Calculated properties

Calculations on an isolated sheet of ordered GeSe0.5Te0.5 with evGW0@PBEsol yield a theoretical direct gap Eg,dir of 1.035 eV.
Calculations on Bi2O3 (bismuth(III) oxide) in P31c, #159 (-3.6% (0001) biaxial strain, out-of-plane dimension fixed) with DSH yield a theoretical direct gap Eg,dir of 2.357 eV. In the lab, unstrained Bi2O3 (β, tetragonal, P-421c) shows a band gap of 2.58 eV.
With vdW-DF3-opt2, we obtain for Al3GaO4 in C2 (+2% biaxial strain in the (001) plane, other dimensions held) a theoretical direct gap Eg,dir of 2.575 eV.
With r2SCAN meta-GGA, we obtain for NbLaBa2O6 in C2/m, #12 (uniaxial strain ε = +1.5% along [010]) a theoretical direct gap Eg,dir of 3.677 eV.
With HSE06+D3(BJ), we obtain for ordered Ga0.5Al0.5N in P63mc, #186 a theoretical direct gap Eg,dir of 3.960 eV.
Calculations on ScSb3S3Te3 in Pm with rMS-RPBEl yield a theoretical direct gap Eg,dir of 0.600 eV.
With r²SCAN+D3(BJ), we obtain for C34H30N4S2 in P-1, #2 a theoretical direct gap Eg,dir of 0.769 eV.
With HSE06 hybrid DFT, we obtain for Pb6Se5S in P-62m, #189 a theoretical direct gap Eg,dir of 0.209 eV.